{"formula": "AlMn2CrN", "sg": "P4/mmm", "xc": "rSCAN", "net moment [μB/atom]": 0.72}
{"formula": "beta1-ZnNi", "case": "+3% [100] uniaxial strain", "xc": "PET-OMat-S (machine-learned potential)", "energy relative to the unstrained cell [meV/atom]": 2.915, "uniaxial stress, positive in tension [GPa]": 2.341}
{"formula": "AgCo", "sg": "Pm-3m", "xc": "r2SCAN", "net moment [μB/atom]": 0.98}
{"formula": "3R-MoSSe", "xc": "GFN1-xTB (tight binding)", "remark": "doubtful: it relaxed to a cell whose proportions differ from the given one's by over 8%", "volume [Å³/atom]": 18.6}
{"formula": "Zn2Cl3Br", "sg": "P3m1", "xc": "PBE+D4", "volume [Å³/atom]": 22.4}
{"formula": "Al5P3As2", "sg": "R3m", "xc": "r2SCAN", "remark": "doubtful: it includes the strain energy of another functional's geometry", "energy of formation [eV/atom]": -0.69}
{"formula": "Ti2CN", "sg": "P4/mmm", "case": "+0.8% [100] uniaxial strain", "xc": "GFN1-xTB (tight binding)", "volume [Å³/atom]": 9.5}
{"formula": "TiHfCo4Si4", "sg": "Cmmm", "xc": "PBE", "energy of formation [eV/atom]": -0.69}
{"formula": "Ga6PAs5", "sg": "Cm", "xc": "PBEsol", "mean electron mass [m_e]": 0.04}
{"formula": "BiMn3Tl2O8", "sg": "R-3m", "xc": "r2SCAN", "largest spin moment on one atom [μB]": 4.210}
{"formula": "Al2AsSb", "sg": "R3m", "case": "+1.5% biaxial strain in (0001), no Poisson relaxation", "xc": "PBE+D3(BJ)", "lowest optical phonon at the zone centre (negative if imaginary) [cm⁻¹]": 60.49}
{"formula": "SbNbO4", "sg": "Pnna", "xc": "PBE", "bulk modulus [GPa]": 72}
{"formula": "MoHfCN", "sg": "P3m1", "case": "-3% equibiaxial strain in (0001)", "xc": "PET-OMat-S (machine-learned potential)", "volume [Å³/atom]": 10.7}
{"formula": "ReMo2WS8", "sg": "Pmm2", "case": "+1.5% [001] uniaxial strain", "xc": "optB88-vdW", "volume [Å³/atom]": 18.6}
{"formula": "Na2AgInP2", "sg": "P-4m2", "xc": "PET-OMAD-S (machine-learned potential)", "energy of formation [eV/atom]": -0.25}
{"formula": "Cr3ZnMnO8", "sg": "P6_3mc", "xc": "PBE+U", "lattice constant a [Å]": 5.901, "lattice constant c [Å]": 9.620}